Calculated properties

single manganese adatom on the clean (001) face of tetragonal W2N isostructural with β-Mo2N by rev-vdW-DF2 (remark: the surface is metastable, as it has a lower form) → adatom–N bond length (shortest) at the lowest-barrier diffusion transition state 2.43 Å, transition-state height above the clean surface's topmost atom, for the lowest-barrier hop 1.80 Å, Bader charge at the saddle point of the lowest-barrier hop 0.21 e, abs(μ_spin) on the adatom (Hirshfeld, easiest-hop saddle) 4.13 μB
isolated nickel adatom on TiN(111) with NH groups filling all nitrogen sites of the next growth layer by r²SCAN+rVV10 (remark: an idealized termination) → adatom–N bond length (shortest) at the lowest-barrier diffusion transition state 1.98 Å, transition-state height above the clean surface's topmost atom, for the lowest-barrier hop 0.06 Å, Bader charge at the saddle point of the lowest-barrier hop 0.62 e, abs(μ_spin) on the adatom (Hirshfeld, easiest-hop saddle) 0.93 μB
single iridium adatom on a bare AlN(10-10) surface by r²SCAN+rVV10 → adatom–N bond length (shortest) at the lowest-barrier diffusion transition state 1.99 Å, transition-state height above the clean surface's topmost atom, for the lowest-barrier hop 1.81 Å, Bader charge at the saddle point of the lowest-barrier hop -0.42 e, abs(μ_spin) on the adatom (Hirshfeld, easiest-hop saddle) 0.95 μB
single Si adatom on θ-TaN(0001), with a full layer of NH in the places of the next N by rev-vdW-DF2 (remark: an idealized termination) → shortest distance to an N atom at the most stable adsorption site 1.87 Å, adsorption height at the most stable site, measured from the clean surface's topmost atom 0.16 Å, Bader partial charge at the energetically preferred site 1.62 e, abs(ms) of the adatom from Hirshfeld partitioning, lowest-energy adsorption site 0.00 μB
a single Si adatom on bare GaN(10-10) by r²SCAN+rVV10 (remark: the adatom is metastable, as it's lower once it enters or rearranges the surface) → shortest distance to an N atom at the most stable adsorption site 1.72 Å, adsorption height at the most stable site, measured from the clean surface's topmost atom 1.69 Å, Bader partial charge at the energetically preferred site 1.05 e, abs(ms) of the adatom from Hirshfeld partitioning, lowest-energy adsorption site 0.00 μB
single copper adatom on copper (111) with a quarter-monolayer nitrogen coverage by r²SCAN+rVV10 (remark: the added element's arrangement is assumed) → shortest distance to an N atom at the most stable adsorption site 1.86 Å, adsorption height at the most stable site, measured from the clean surface's topmost atom 0.73 Å, Bader partial charge at the energetically preferred site 0.67 e, abs(ms) of the adatom from Hirshfeld partitioning, lowest-energy adsorption site 0.00 μB